DFT results

* Ti2VCoZnSi (space group P4/nmm): r2SCAN meta-GGA mass density 6.02 g/cm3, energy above the convex hull of competing phases 115 meV/atom, atomisation energy per atom 4.57 eV per atom, N(E$_{F}$) 0.29 per eV per atom
* Na$_{3}$CdOF$_{3}$ (space group P4/mmm): r2SCAN meta-GGA mass density 4.28 g/cm3, energy above the convex hull of competing phases 39 meV/atom, atomisation energy per atom 3.71 eV per atom